α-cristobalite SiO2(101) with 4.9 single silanols per nm², reaction Hf-O-H* + ZrCl4 → Hf-O-ZrCl3* + HCl (next cycle's ligand exchange; following O-H* + HfCl4 → O-HfCl3* + HCl and then O-HfCl3* + H2O → O-HfCl2(OH)* + HCl and then O-HfCl2(OH)* + H2O → O-HfCl(OH)2* + HCl and then O-HfCl(OH)2* + H2O → O-Hf(OH)3* + HCl; the grafted Hf is bonded to one O and one OH of the surface), 1.63 nm² cell
functional: ωB97M-V//r2SCAN+rVV10
remark: r2SCAN+rVV10 missed its lab check on barriers; a lower path may exist
relative energy of the transition state (zero = separated reactants): -0.82 eV
reverse barrier from the adsorbed products: 0.08 eV

amorphous Si3N4 film surface with NH2 and NH site densities of 4.3 and 4.3 nm⁻², respectively, reaction [C5H7O2]* + Hf(NO3)4 → NO3* + [C5H7O2]Hf(NO3)3 at a full inhibitor layer of acetylacetone (enol) (bound by Hacac + NH2* → C5H7O2* + NH3; 3.4 per nm²), 1.16 nm² of surface per supercell
functional: rev-vdW-DF2//r2SCAN+rVV10
remark: not checked against measurements; a higher saddle may lie on the way; from a constrained structure, not a true saddle; its edge-sharing tetrahedra may be unusually reactive; one patch of a glass that a learned potential made; the slab has a lower form
ΔETS (vs. separated reactants): 2.96 eV
activation barrier from the adsorbed state: 4.40 eV

bare ruthenium(0001), reaction Ru(EtCp)(NC4H4) → C11H12NRu* + H* (by C-H scission; Ru(EtCp)(NC4H4) = (ethylcyclopentadienyl)(pyrrolyl)ruthenium) at a full inhibitor layer of aniline (bound by aniline → C6H6N* + ½ H2; 1.9 per nm²), 1.57 nm² of surface per supercell
functional: rev-vdW-DF2//r2SCAN+rVV10
remark: not checked against measurements; a spectator ligand has slipped on or left its metal; the inhibitors move aside, over an unknown barrier
ΔETS (vs. separated reactants): -0.82 eV
activation barrier from the adsorbed state: 0.71 eV
transition-state energy difference between the inhibited and uninhibited surfaces (inhibited − uninhibited, each at its best site): 2.25 eV

amorphous Al2O3 film surface with an areal OH density of 7.2/nm², reaction [C6H5N]H* + Ru(EtCp)2 → [C6H5N]Ru(EtCp)* + EtCpH (Ru(EtCp)2 = bis(ethylcyclopentadienyl)ruthenium) at a full inhibitor layer of aniline (bound by aniline + OH* → C6H6N* + H2O; 4.5 per nm²), less one molecule per cell,, 1.11 nm² of surface per supercell
functional: optB88-vdW//r2SCAN+rVV10
remark: not checked against measurements; a higher saddle may lie on the way; one patch of a glass that a learned potential made; the slab has a lower form
ΔETS (vs. separated reactants): 2.85 eV